DFT results

With DFT (PBEsol), we obtain for LaYAl2O6 [Imm2] an E<sub>form</sub> of -3.44 eV atom⁻¹.
Calculations on zirconium hydride (ZrH<sub>2</sub>) [Fm-3m, no. 225] (with the lattice vectors of TiH<sub>2</sub>) with DFT-LDA yield a calculated VBM–CBM gap of 0.00 eV.
With DFT (PBE), we obtain for potassium lanthanum titanium oxide (KLaTi<sub>2</sub>O<sub>6</sub>) [Amm2, no. 38] (remark: doubtful) a hole effective mass m<sub>h</sub>* harmonically averaged over directions of 1.361 m₀.
With r2SCAN meta-GGA, we obtain for ruthenium cobalt silicide (RuCo<sub>3</sub>Si<sub>8</sub>) [R-3m, no. 166] (at 2 GPa) a ΔV/V<sub>0</sub> of -1.000 %.
With DFT (PBE), we obtain for the Hf-Ag compound Hf<sub>2</sub>Ag [Cmcm, no. 63] a D(E) averaged from about 0.4 eV below to about 0.4 eV above E<sub>F</sub> of 1.034 states/eV per atom and an energy relative to the I4/mmm ordering of 200.1 meV per atom.
With LAK, we obtain for barium nickel fluoride (BaNiF<sub>4</sub>) [Cmc2<sub>1</sub>, no. 36] (under uniaxial strain of +1.5% in the [100] direction) (remark: doubtful) a hole effective mass m<sub>h</sub>* harmonically averaged over directions of 3.295 m₀.
Calculations on LaTaO<sub>2</sub>S<sub>2</sub> [R-3m, no. 166] (with the lattice vectors of ErTaO<sub>2</sub>S<sub>2</sub>) with DFT (PBEsol) yield a calculated lowest direct band-gap energy E<sub>dir</sub> of 1.149 eV.
With DFT (PBE), we obtain for ordered AlP<sub>0.5</sub>As<sub>0.5</sub> [P3m1, no. 156] a wavenumber of the lowest-lying optical phonon at the Brillouin zone centre (negative if imaginary) of 87.58 cm⁻¹ and an average electronic part of the relative permittivity of 8.808.